## Pd4LaSb (Cmmm), (110) slab, outermost layer a half-occupied layer of Pd, subsurface LaPd
r²SCAN results
vacuum work function: 3.83 eV

## Y2MgGe2 (P4/mbm), (100) surface, ending in Ge over Y
r²SCAN results
vacuum work function: 3.82 eV

## Zn2Pt2LaBa (P-3m1), (10-10) slab, outermost layer PtZn, subsurface BaLa
r²SCAN results
vacuum work function: 3.59 eV

## ZnAg4Ca5 (P4/mmm), (110) slab, outermost layer ZnAg4Ca5, subsurface ZnAg4Ca5
r²SCAN results
vacuum work function: 2.89 eV

## Cu4Hf3Si2 (P-62m), (0001) slab, outermost layer Cu3Si2, subsurface Hf3Cu
r²SCAN results
vacuum work function: 4.91 eV

## AuNi4Tb (F-43m), (111) slab, outermost layer Tb, subsurface Ni
r²SCAN results
vacuum work function: 2.91 eV

## scandium trialuminide (P6_3/mmc), (10-11) slab, outermost layer 2 Al, subsurface ScAl3
r²SCAN results
vacuum work function: 4.35 eV

## ScZrNi4Al2 (P-6m2), (10-11) surface, ending in half a plane of Al over Zr
r²SCAN results
vacuum work function: 3.62 eV

## Sc4SiSe3 (I4/mmm), (101) surface, ending in ScSe over ScSi
r²SCAN results
vacuum work function: 3.17 eV

## CoLuC (P4_2/mmc), (103) slab, outermost layer 0.5 C (out of CoC2), subsurface a half-occupied layer of Co and Lu
r²SCAN results
vacuum work function: 4.34 eV

## In5CoY (P4/mmm), (100) slab, outermost layer 3 In, subsurface YCoIn2
r²SCAN results
vacuum work function: 4.40 eV

## C15 LuRh2 (Fd-3m), (111) surface, ending in half a plane of Lu over Rh
r²SCAN results
vacuum work function: 3.70 eV

## Al7Ag2Ca3 (R-3m), (10-11) slab, outermost layer Ca, subsurface Al
r²SCAN results
vacuum work function: 2.84 eV

## PdNb2Se2S4 (C2/m), (40-1) slab, outermost layer S, subsurface S, Nb, Se and Pd
r²SCAN+rVV10 results
vacuum work function: 5.65 eV

## Sn3Ca9N2 (P-3m1), (10-10) slab, outermost layer CaSn, subsurface 2 Ca
r²SCAN results
vacuum work function: 3.49 eV

## AgCu3V4O12 (Im-3), (100) surface, ending in 4 O over 4 V
r²SCAN results
vacuum work function: 4.80 eV

## ScTi2Cu4 (I4/mmm), (101) surface, ending in half a plane of Sc over Cu
r²SCAN results
vacuum work function: 3.60 eV

## C15 Fe2Zr (Fd-3m), (111) slab, outermost layer a half-occupied layer of Zr, subsurface 3 Fe
r²SCAN results
vacuum work function: 3.19 eV

## ZnNi4Zr (F-43m), (100) slab, outermost layer a half-occupied layer of Zn, subsurface 2 Ni
r²SCAN results
vacuum work function: 4.70 eV

## Ge2SbTe4 (C2/m), (100) slab, outermost layer a half-occupied layer of Sb, subsurface 2 Te
r²SCAN+rVV10 results
vacuum work function: 4.52 eV

## η-Nb3Fe3N (Fd-3m), (100) surface, ending in half a plane of Nb over Nb
r²SCAN results
vacuum work function: 3.44 eV

## A15 niobium-germanium (Pm-3n), (100) slab, outermost layer Nb, subsurface Nb2Ge
r²SCAN results
vacuum work function: 3.57 eV

## SnIn4MnS8 (R3m), (02-21) slab, outermost layer S (out of 3 S), subsurface S, In, 2 In (out of In2Sn) and S
r²SCAN results
vacuum work function: 5.48 eV

## GaRu2Sc8 (Imm2), (011) slab, outermost layer a half-occupied layer of Sc, subsurface ScRu
r²SCAN results
vacuum work function: 3.05 eV

## AlRh5Sc2B2 (P4/mbm), (100) slab, outermost layer Sc, subsurface Rh
r²SCAN results
vacuum work function: 4.21 eV

## AuAgP3 (C2/m), (001) slab, outermost layer a half-occupied layer of Ag, subsurface P
r²SCAN results
vacuum work function: 4.95 eV

## NdAuSb (P63/mmc), (10-14) surface, ending in Au over Sb
r²SCAN results
vacuum work function: 3.78 eV

## Pd2RuY3 (P4/mmm), (001) slab, outermost layer Pd, subsurface Y
r²SCAN results
vacuum work function: 4.47 eV

## Cr3Si-type AlMo3, (100) slab, outermost layer a half-occupied layer of Mo, subsurface Mo2Al
r²SCAN results
vacuum work function: 4.28 eV

## ZnPtIr2Mg2Y3 (Amm2), (011) slab, outermost layer Zn, subsurface Ir
r²SCAN results
vacuum work function: 3.96 eV

## FeCoSn4 (I422), (101) surface, ending in Sn over Fe
r²SCAN results
vacuum work function: 4.18 eV

## FeScB4 (Pbam), (010) slab, outermost layer B, subsurface B and Sc
r²SCAN results
vacuum work function: 4.70 eV